Simulation summary

compound	system	method	remark	lg(k/s⁻¹) per bond from Eyring theory at 80 °C and c(etchant) = 1 mol/L
the aqueous oxidation of the Si-Si bond of SiH2(SiH3)-SiH3 (a cluster model of silicon) by HO2⁻	no further explicit waters, etchant at 1 mol/L, multistep oxidation	LC-ωPBE-D3(BJ)/SMD//B3LYP-D4	this method missed its lab check; the change with temperature is unreliable; with so few waters the barrier may be far off	5.3